DFT results

| Crystal | Symmetry | Functional | Remark | Formation energy referenced to the P-3m1 phases of Sr2LaFe3O9 and Sr2LaRu3O9 [meV per atom] |
|---|---|---|---|---|
| Sr2LaFe2RuO9 | P-3m1 | SOGGA | doubtful: the cell and its end members may not have kept one structure | -10.32 |